Calculations on Ti₃NbCu₂ (P4/mmm) with PET-OMat-S (machine-learned potential) yield a lowest ω_opt(Γ) (< 0 if imaginary) of 98.53 cm^-1. With HSE06, we obtain for LaIrPd (Imma) a lowest ω_opt(Γ) (< 0 if imaginary) of 38.56 cm^-1. With PBEsol, we obtain for Sn4NO (I41md) a lowest ω_opt(Γ) (< 0 if imaginary) of -67.54 cm^-1. Calculations on Ca₂SnN₂ (C2/m) with r²SCAN yield a lowest ω_opt(Γ) (< 0 if imaginary) of -116.9 cm^-1. With EAM (force field), we obtain for MoPt₄Ni₄ (I4/mmm) a lowest ω_opt(Γ) (< 0 if imaginary) of 67.12 cm^-1. Calculations on MgIrNiGa (F-43m) with LDA yield a lowest ω_opt(Γ) (< 0 if imaginary) of 156.8 cm^-1. Calculations on UMo₆S₈ (R3̄) with PET-OMat-S (machine-learned potential) yield a lowest ω_opt(Γ) (< 0 if imaginary) of 55.03 cm^-1. With MACE-MPA-0 (machine-learned potential), we obtain for Ca2RuAgO6 (R3) a lowest ω_opt(Γ) (< 0 if imaginary) of 62.46 cm^-1. Calculations on barium titanium selenide (P3m1) with SevenNet-l3i5 (machine-learned potential) yield a lowest ω_opt(Γ) (< 0 if imaginary) of 67.35 cm^-1. Calculations on CdHgZn4Te6 (P3m1) with Stillinger-Weber (force field) yield a lowest ω_opt(Γ) (< 0 if imaginary) of 23.55 cm^-1. Calculations on Hf₂CdC (Cmcm) with PET-OMAD-S (machine-learned potential) yield a lowest ω_opt(Γ) (< 0 if imaginary) of 57.82 cm^-1. Calculations on Mn2CuGaN (P4/mmm) with PET-OMat-S (machine-learned potential) (remark: not the ground state) yield a lowest ω_opt(Γ) (< 0 if imaginary) of 88.79 cm^-1. Calculations on Lu₃RuGa₂Zn₃ (P6̄2m) with PBEsol yield a lowest ω_opt(Γ) (< 0 if imaginary) of 75.31 cm^-1. Calculations on MgMoF₆ (P3̄1c) with PBEsol yield a lowest ω_opt(Γ) (< 0 if imaginary) of 87.58 cm^-1. With PBEsol, we obtain for Li₂YSbS₄ (I4̄m2) a lowest ω_opt(Γ) (< 0 if imaginary) of -104.5 cm^-1, a power reflection coefficient at 589 nm of 16.91 %, a n at 589 nm of 2.268, an imaginary part of the refractive index at 589 nm of 0.488, a n at 193 nm of 2.047 and an imaginary part of the refractive index at 193 nm of 1.807. With MACE-MPA-0 (machine-learned potential), we obtain for CoGaO₃ (P6₃/mmc) a lowest ω_opt(Γ) (< 0 if imaginary) of 77.65 cm^-1. Calculations on Ta₂NbSe₄ (Pm) with PET-MAD-S 1.6 (machine-learned potential) yield a lowest ω_opt(Γ) (< 0 if imaginary) of 59.94 cm^-1. Calculations on MoWIr₄In₂ (P4/mmm) with PET-OMat-S (machine-learned potential) yield a lowest ω_opt(Γ) (< 0 if imaginary) of 92.51 cm^-1. With rVV10, we obtain for C₄H₄N₈O₂ (P2₁/c) (4.5 GPa) a lowest ω_opt(Γ) (< 0 if imaginary) of 71.55 cm^-1. With PET-OMAD-S (machine-learned potential), we obtain for Ba₄BiI₅ (Immm) a lowest ω_opt(Γ) (< 0 if imaginary) of 15.41 cm^-1. Calculations on CsK₂I₃ (P3̄m1) with PBEsol yield a lowest ω_opt(Γ) (< 0 if imaginary) of 37.68 cm^-1. With PET-MAD-S 1.6 (machine-learned potential), we obtain for Mg₃La₄Ag (P4/mmm) a lowest ω_opt(Γ) (< 0 if imaginary) of 42.07 cm^-1. Calculations on Y₃Ni₄Zn₂ (C2/m) with MACE-MPA-0 (machine-learned potential) yield a lowest ω_opt(Γ) (< 0 if imaginary) of 42.19 cm^-1. With PBEsol, we obtain for UMo₂ (Cmcm) a lowest ω_opt(Γ) (< 0 if imaginary) of 21.60 cm^-1. With PBEsol, we obtain for Na2PdF3Cl (Amm2) a lowest ω_opt(Γ) (< 0 if imaginary) of -42.19 cm^-1. With PET-OMat-S (machine-learned potential), we obtain for Ti₂MnPd₂CoAl₂ (P4̄m2) a lowest ω_opt(Γ) (< 0 if imaginary) of 112.6 cm^-1. With PET-OMat-S (machine-learned potential), we obtain for MgSiBi₂ (P4/mmm) a lowest ω_opt(Γ) (< 0 if imaginary) of 33.11 cm^-1. With optB88-vdW, we obtain for B2 WMo ((001) biaxial strain, ε = -1%) a lowest ω_opt(Γ) (< 0 if imaginary) of 176.8 cm^-1. With PET-OMat-S (machine-learned potential), we obtain for CaCrCoC₂ (I4̄m2) a lowest ω_opt(Γ) (< 0 if imaginary) of 110.8 cm^-1. Calculations on C₁₂H₁₄Ru (P2₁2₁2₁) (4.5 GPa) with rVV10 yield a lowest ω_opt(Γ) (< 0 if imaginary) of 53.48 cm^-1. Calculations on Mg₂In₂S₃Te₂ (P3̄m1) with MACE-MPA-0+D3(BJ) (machine-learned potential) yield a lowest ω_opt(Γ) (< 0 if imaginary) of 22.71 cm^-1. With PET-OMat-S (machine-learned potential), we obtain for Zn4MnSe4Te (I-4) a lowest ω_opt(Γ) (< 0 if imaginary) of 63.15 cm^-1.